tetragonal ScSbO₄ (I4₁md)
functional: r2SCAN meta-GGA
formation energy: -2.5 eV/atom

trigonal Y₂Pd₁₂Sn₇ (P3̄)
functional: r2SCAN meta-GGA
plasma frequency: 2.78 eV
rms Fermi velocity: 4.24 ×10⁵ m/s
resistivity times mean free path: 28.7 ×10⁻¹⁶ Ω m²
lowest plasma frequency: 2.63 eV
highest plasma frequency: 3.07 eV
resistivity times mean free path along best axis: 26.4 ×10⁻¹⁶ Ω m²

monoclinic RbCO₃ (C2/c)
functional: r2SCAN meta-GGA
field gradient Vzz (C): -2.93 ×10²¹ V/m²
field gradient's asymmetry (C): 0.54

rhombohedral Cs₄TlCe₃Se₈ (R3̄m)
functional: r2SCAN+rVV10
spin polarisation of current: -38 %

tetragonal ZrMoAl₆ (P4/mmm)
functional: r2SCAN meta-GGA
states at the Fermi level per eV per atom of its element (Zr 4d): 0.76
states at the Fermi level per eV per atom of its element (Mo 4d): 0.73
states at the Fermi level per eV per atom of its element (Al 3p): 0.11

rhombohedral MgNiO₃ (R3̄)
functional: r2SCAN+U
shear modulus: 102 GPa
Young's modulus: 259 GPa
Poisson ratio: 0.27
density: 4.68 g/cm³
hydrostatic bulk modulus: 185 GPa
universal anisotropy index: 0.03

orthorhombic Ba₃Au (Cmcm)
functional: r2SCAN+rVV10
plasma frequency: 1.98 eV
rms Fermi velocity: 2.77 ×10⁵ m/s
resistivity times mean free path: 37.9 ×10⁻¹⁶ Ω m²
lowest plasma frequency: 1.78 eV
highest plasma frequency: 2.29 eV
resistivity times mean free path along best axis: 29.7 ×10⁻¹⁶ Ω m²

trigonal CeCu₂P₂ (P3̄m1)
functional: HSE06 hybrid DFT
theoretical least direct gap: 1.16 eV
theoretical band gap with spin-orbit coupling: 0.85 eV

Ti2NbC (R-3m)
functional: r2SCAN meta-GGA
interband ε2 (0.5 eV): 58
interband ε2 (0.75 eV): 48
interband ε2 (1 eV): 26
interband ε2 (1.25 eV): 26
interband ε2 (1.5 eV): 23
interband ε2 (2 eV): 16

cubic Co₂PdSe₄ (Fd3̄m)
functional: r2SCAN meta-GGA
interband ε2 (3 eV): 12
interband ε2 (5 eV): 2.8

tetragonal Sc₂Pd₉Sn (P4/mmm)
functional: r2SCAN meta-GGA
plasma frequency: 3.47 eV
rms Fermi velocity: 3.78 ×10⁵ m/s
resistivity times mean free path: 18.2 ×10⁻¹⁶ Ω m²
lowest plasma frequency: 2.80 eV
highest plasma frequency: 3.76 eV
resistivity times mean free path along best axis: 16.9 ×10⁻¹⁶ Ω m²

hexagonal SrAgZn (P6̄m2)
functional: r2SCAN meta-GGA
resistivity times mean free path along worst axis: 17.3 ×10⁻¹⁶ Ω m²

orthorhombic Ca₂Ni₂GaC (Immm)
functional: r2SCAN meta-GGA
permittivity at 633 nm (ε1): 0.46
permittivity at 633 nm (ε2): 16

orthorhombic Rb₂BeTe₂ (Ibam)
functional: r2SCAN+rVV10
volume: 35 Å³/atom

Na2Pt(OH)6 (P-3)
functional: HSE06 hybrid DFT
theoretical band gap: 4.5 eV

ThBrF3 (Pnma)
functional: r2SCAN meta-GGA
electron effective mass: 5.80 m_e

orthorhombic Y₃Rh₃Ga₈ (Immm)
functional: r2SCAN meta-GGA
formation energy: -0.8 eV/atom

orthorhombic La₅Al₂Sn₂ (Cmce)
functional: r2SCAN meta-GGA
theoretical band gap: 0.0 eV

rhombohedral Ca₃Y₅S₈ (R3̄m)
functional: r2SCAN meta-GGA
absorption of a small sphere in water (400 to 700 nm): 43 μm²/μm³
absorption of a small sphere in water (700 to 1350 nm): 11 μm²/μm³

cubic BiCoSe (P2₁3)
functional: r2SCAN meta-GGA
electrons per atom (filled shells, Se 4p): 4.5
band centre from the valence band top (filled shells, Se 4p): -3.83 eV

tetragonal RaSr₃Br₈ (I4/mmm)
functional: r2SCAN+rVV10
electrons per atom (filled shells, Br 4p): 5.8
band centre from the valence band top (filled shells, Br 4p): -1.33 eV

orthorhombic Sr₃CrN₄ (Pnma)
functional: r2SCAN meta-GGA
electron density of states mass: 1.6 m_e
effective density of conduction states at 300 K: 5.3e+19 per cm³
distance to the next conduction band: 0.16 eV
hole mass: 2.2 m_e
hole density of states mass: 3.8 m_e
effective density of valence states at 300 K: 1.8e+20 per cm³

orthorhombic Sc₆Ni₅Ir (Cmmm)
functional: r2SCAN meta-GGA
interband ε2 (0.5 eV): 49
interband ε2 (0.75 eV): 26
interband ε2 (1 eV): 15
interband ε2 (1.25 eV): 9.4
interband ε2 (1.5 eV): 8.0
interband ε2 (2 eV): 6.6

tetragonal BaCu₄SbP₂ (P4/mmm)
functional: r2SCAN meta-GGA
resistivity times mean free path along worst axis: 45.1 ×10⁻¹⁶ Ω m²

Pr2Cu2O2TeSe (P4mm)
functional: HSE06 hybrid DFT
remark: 4f levels left out
theoretical band gap: 2.2 eV

La2TeO5 (P21/c)
functional: r2SCAN shifted to the HSE06 gap
onset of direct absorption at 1 per μm: 4.16 eV
theoretical onset above band gap: 0.15 eV
onset of direct absorption at 10 per μm: 4.60 eV
direct absorption at 589 nm: 0.00 per μm
efficiency of an ideal solar cell 0.5 μm thick by direct absorption: 0.0 %

triclinic Ba₁₀CuZn₄W₅O₃₀ (P1̄)
functional: r2SCAN+U
energy above hull: 4 meV/atom
density: 7.66 g/cm³

orthorhombic Sr₃Co₂O₅Cl₂ (Imm2)
functional: HSE06 hybrid DFT
theoretical least direct gap: 2.85 eV

rhombohedral DyZnPO (R3̄m)
functional: r2SCAN shifted to the HSE06 gap
refractive index at 589 nm (across c): 2.99
refractive index at 589 nm (along c): 3.01

monoclinic CuPtSe₄ (C2/m)
functional: r2SCAN+rVV10
interband ε2 (0.5 eV): 63
interband ε2 (0.75 eV): 54
interband ε2 (1 eV): 41
interband ε2 (1.25 eV): 37
interband ε2 (1.5 eV): 31
interband ε2 (2 eV): 23

orthorhombic MgScInS₄ (Imma)
functional: r2SCAN meta-GGA
nearest neighbours (In–S): 2.46 Å
nearest neighbours (Mg–S): 2.57 Å
nearest neighbours (Sc–S): 2.57 Å

C9H16N2O7S (P21)
functional: r2SCAN+rVV10
nearest neighbours (O–S): 1.46 Å